1. bond cleavage in MoO(NH3)(OH)* yielding MoO(NH2)(OH)* and H* on the Mo/N-terminated (001) facet of β-phase Mo2N: harmonic transition-state theory on rev-vdW-DF2 (remark: this method missed its lab check on barriers; the barrier may be too low, as DFT didn't follow the whole path) log10 of the forward rate constant in s⁻¹ (200 °C) 2.1, log10 of the forward rate constant in s⁻¹ (300 °C) 3.9, log10 of the forward rate constant in s⁻¹ (400 °C) 5.1, log10 of the backward rate constant in s⁻¹ (300 °C, per site at unit coverages) 0.6
2. the gas-phase reaction InBr3 + HF → InFBr2 + HBr: PBE0-D3(BJ) (remark: not checked against measurements) reaction enthalpy at 298 K 78.5 kJ/mol, reaction entropy at 298 K and 1 bar 17 J/(mol K)
3. protolytic cleavage of a ligand from TiBr4 by (CH3)2NNH2 yielding Ti(CH3N(CH3)NH)Br3 and HBr in the gas phase: transition-state theory with Eckart tunneling on ωB97M-V//ωB97X-D3(BJ) (remark: this method missed its lab check on rates) log10 of the rate constant in cm³ molecule⁻¹ s⁻¹ (100 °C, high-pressure limit) -16.3, log10 of the rate constant in cm³ molecule⁻¹ s⁻¹ (200 °C, high-pressure limit) -16.1, log10 of the rate constant in cm³ molecule⁻¹ s⁻¹ (300 °C, high-pressure limit) -15.9, log10 of the rate constant in cm³ molecule⁻¹ s⁻¹ (400 °C, high-pressure limit) -15.8
4. amorphous In-Ga oxide (In:Ga = 1:5), O atom (neighbours Ga at 1.86 Å (which has 3 O), Ga at 1.90 Å (4 O), Ga at 1.92 Å (4 O); 2.14 Å from the defect) at an O vacancy (charge +1; the missing O was bonded to 1 In and 2 Ga; nearest metals Ga at 1.7 Å, In at 1.9 Å, Ga at 2.3 Å, Ga at 3.2 Å and Ga at 3.4 Å): r2SCAN (remark: not checked against measurements; a learned potential made the glass; this form is never the stable one in HSE06) isotropic ¹⁷O hyperfine coupling -70.1 MHz, principal ¹⁷O hyperfine value (smallest in size) -58.0 MHz, principal ¹⁷O hyperfine value (middle in size) -58.4 MHz, principal ¹⁷O hyperfine value (largest in size) -93.7 MHz